Calculated properties

CoAg (P3m1, #156), -1% biaxial strain in the (0001) plane
functional: SevenNet-l3i5 (machine-learned potential)
E(ε) − E(0): 2.472 meV atom⁻¹
average in-plane stress (tensile positive): -2.817 GPa

Ge2SiN4 (Cc, #9), -1% uniaxial strain along [010]
functional: DFT-PBEsol
E(ε) − E(0): 0.988 meV atom⁻¹
uniaxial stress (tension positive): -2.965 GPa